hexagonal iron germanide (+3% (10-10) biaxial strain) was studied in HSE06 hybrid DFT, where its density of states within about 0.2 eV of the Fermi level equals 0.312 states/eV per atom, its spin polarisation near the Fermi level equals 0.02 %, its largest spin moment on one atom equals 2.992 μB, its energy relative to the unstrained cell equals 16.85 meV/atom and its mean in-plane stress, positive in tension equals 5.561 GPa. Experimentally, unstrained FeGe (hexagonal, P6/mmm) has an ordered moment of 1.7 μB (for Fe, neutron diffraction). LaMnFeSi2 (space group I-4m2, #119) was studied in MS1, where its density of states within about 0.2 eV of the Fermi level equals 0.598 states/eV per atom, its spin polarisation near the Fermi level equals 11.81 % and its largest spin moment on one atom equals 3.505 μB. Within r2SCAN-L, HfV2C2 (space group R-3m) is found to have a density of states within about 0.2 eV of the Fermi level of 0.424 states/eV per atom. Within r2SCAN+D3(BJ)-ATM, TiAl2 (space group Cmmm, #65) is found to have a density of states within about 0.2 eV of the Fermi level of 0.399 states/eV per atom. Within HSE06 hybrid DFT, TiIrRhPt (space group Pmmm, #47) ([100] axis strained by +3%, remaining dimensions unchanged) is found to have a density of states within about 0.2 eV of the Fermi level of 0.317 states/eV per atom, a mean Fermi velocity of 6.818 10⁵ m/s, an energy relative to the unstrained cell of 18.29 meV/atom and a uniaxial stress, positive in tension of 13.29 GPa. Ta2WAl (space group Fm-3m, #225) was studied in LDA (VWN), where its density of states within about 0.2 eV of the Fermi level equals 1.130 states/eV per atom and its mean Fermi velocity equals 2.712 10⁵ m/s. Within r2SCAN-L, D019 MoIr3 (-0.75% (0001) biaxial strain) is found to have a density of states within about 0.2 eV of the Fermi level of 0.634 states/eV per atom, an energy relative to the unstrained cell of 3.837 meV/atom and a mean in-plane stress, positive in tension of -5.227 GPa. CaTi2Pt2 (space group I4/mmm, #139) was studied in DFT (PBEsol), where its density of states within about 0.2 eV of the Fermi level equals 0.616 states/eV per atom, its shear modulus (Hill average) equals 42.71 GPa, its Young's modulus (Hill average) equals 115.0 GPa, its elastic constant C11 equals 191.7 GPa, its elastic constant C12 equals 82.93 GPa and its elastic constant C13 equals 99.98 GPa. Within HSE06 hybrid DFT, TiTaWMo (space group Cmm2, #35) is found to have a density of states within about 0.2 eV of the Fermi level of 0.840 states/eV per atom and a mean Fermi velocity of 4.503 10⁵ m/s. Within PBEsol+U, ZnCdO2 (space group P4/mmm) (+2.4% uniaxial strain along [001]) is found to have a density of states within about 0.2 eV of the Fermi level of 0.076 states/eV per atom, an energy relative to the unstrained cell of 2.749 meV/atom and a uniaxial stress, positive in tension of 3.280 GPa. Within optB88-vdW, Mg6CuZn (space group I4/mmm, #139) is found to have a density of states within about 0.2 eV of the Fermi level of 0.357 states/eV per atom. MgTaNi2 (space group P4/mmm, #123) was studied in HSE06 hybrid DFT, where its density of states within about 0.2 eV of the Fermi level equals 0.280 states/eV per atom and its mean Fermi velocity equals 6.379 10⁵ m/s.